First-principles data

| Formula | Space group | System | experiment | Method | Result |
|---|---|---|---|---|---|
| half-Heusler LiMgSb | - | - | - | r2SCAN meta-GGA | E_f -0.70 eV per atom |
| rhombohedral Na2UTiO6 | R3, No. 146 | - | - | r2SCAN meta-GGA | average volume per atom 13.4 Å3/atom |
| orthorhombic LiBC3 | Fmmm, No. 69 | - | - | r2SCAN meta-GGA | ρ 2.07 g/cm³; decomposition energy (negative if stable) 46 meV/atom; cohesive energy 6.34 eV per atom; DOS at the Fermi level 0.027 per eV per atom |
| orthorhombic KMn4NCl6 | Pma2, No. 28 | - | - | HSE06 hybrid DFT | computed energy band gap 3.87 eV |
| tetragonal PtThO | I4_1/amd, No. 141 | - | - | r2SCAN meta-GGA | net magnetic moment μ 0.00 Bohr magnetons per atom |
| tetragonal LuSb2O4Br | P4/mmm, No. 123 | - | - | r2SCAN meta-GGA | average volume per atom 16.0 Å3/atom |
| tetragonal Cu8Ge2S9 | I-4m2, No. 119 | - | - | r2SCAN meta-GGA | average volume per atom 17.9 Å3/atom |
| YCu3(OH)6Cl3 | P-3m1 | - | - | r2SCAN meta-GGA | E_f -1.35 eV per atom |
| tetragonal Li3UO4 | I4/mmm, No. 139 | - | - | r2SCAN+U | E_f -2.82 eV per atom |
| tetragonal Cs2MnF5 | P4/mmm, No. 123 | - | - | r2SCAN+U+rVV10 | ρ 4.11 g/cm³; decomposition energy (negative if stable) -21 meV/atom |
| Li2MnSe2 | Pmma | - | - | r2SCAN+rVV10 | maximum atomic magnetic moment μ_max 4.12 μ_B; magnetization 0.00 T; energy of the lowest non-ferromagnetic order relative to the ferromagnetic state -304 meV per magnetic atom |
| rhombohedral MgFe2Cr3O8 | R-3m, No. 166 | - | - | PBE+U | ρ 4.62 g/cm³ |
| orthorhombic CeRhAs | Pnma, No. 62 | - | - | r2SCAN meta-GGA | E_f -1.25 eV per atom |
| DyMg7 | R-3m | no spin | - | GGA-PBE | E_f -0.02 eV per atom |
| cubic RhPdCd2 | Fm-3m, No. 225 | - | - | r2SCAN meta-GGA | E_f -0.32 eV per atom |
| tetragonal LiMnS2 | I4_1/amd, No. 141 | - | - | r2SCAN meta-GGA | maximum atomic magnetic moment μ_max 3.63 μ_B; magnetization 0.00 T; energy of the lowest non-ferromagnetic order relative to the ferromagnetic state -58.5 meV per magnetic atom |
| orthorhombic Cu2Cl3 | Imm2, No. 44 | - | - | r2SCAN meta-GGA | maximum atomic magnetic moment μ_max 0.35 μ_B; magnetization 0.11 T; spin polarization ratio at the Fermi energy (absolute value) 97 %; energy of the lowest non-ferromagnetic order relative to the ferromagnetic state 14 meV per magnetic atom |
| MnTiSe2 | P-3m1 | u: 5.8, double counting: following, kelvin: 600 | - | PBEsol+DMFT at 600 K with U = 5.8 eV, paramagnetic | largest long-time local moment (z component, paramagnetic DMFT) 4.7 μ_B; largest unscreened (instantaneous) local moment along one axis within DMFT 4.76 μ_B |
| trigonal Ra2SnBr3Cl3 | P31m, No. 157 | - | - | HSEsol | average volume per atom 30.8 Å3/atom |
| orthorhombic InOF | Fddd, No. 70 | - | - | r2SCAN meta-GGA | electronic part of the relative permittivity at the r²SCAN level 3.48 |
| cubic RbMnMoF6 | F-43m, No. 216 | - | - | GGA-PBE | maximum atomic magnetic moment μ_max 4.18 μ_B; magnetization 0.16 T; energy of the lowest non-ferromagnetic order relative to the ferromagnetic state -25 meV per magnetic atom |
| triclinic MnSbF8 | P-1, No. 2 | - | - | r2SCAN+U+rVV10 | maximum atomic magnetic moment μ_max 3.13 μ_B; magnetization 0.00 T; energy of the lowest non-ferromagnetic order relative to the ferromagnetic state -7 meV per magnetic atom |
| LuMnSi2 | I41/amd | - | - | r2SCAN meta-GGA | maximum atomic magnetic moment μ_max 2.34 μ_B; magnetization 0.39 T; spin polarization ratio at the Fermi energy (absolute value) 7 %; energy of the lowest non-ferromagnetic order relative to the ferromagnetic state 0.0 meV per magnetic atom |
| orthorhombic BaH2 | Pnma, No. 62 | - | formation enthalpy -40.8 kcal/mol, or -0.59 eV/atom (298 K) | r2SCAN meta-GGA | E_f -0.64 eV per atom |